Calculated properties

Crystal; Space group; System; Theory; Remark; Static relative permittivity
Be2ZnSe3; No. 9; (001) biaxial strain, ε = +1.2%; PBEsol; -; 8.8
Mg4Cd2Te5Se; P1; -; r2SCAN; -; 8.2
Mg4ZnO5; I4/m; -; PBEsol; -; 12.0
Sc2ZnSnO6; R3; -; r2SCAN; -; 16.8
Cs2LiGaCl6; No. 164; -; r2SCAN; -; 7.1
BaSr2In4O9; No. 155; -; r2SCAN; -; 18.8
LiAl2S3I; Cm; -; PBEsol; -; 6.9
Cs2Rb2BeAsP; No. 160; -; r2SCAN; -; 8.5
CsSnTeS2; No. 1; -; r2SCAN; -; 9.4
Mg4TaNbN6; No. 8; (100) biaxial strain, ε = +1.6%; r2SCAN; -; 10.0
BaSrCa2O2Te2; No. 156; (0001) biaxial strain, ε = +3.6%; r2SCAN+D4; -; 17.9
CsRbGeBr3Cl; No. 107; -; PBEsol; doubtful; 29.9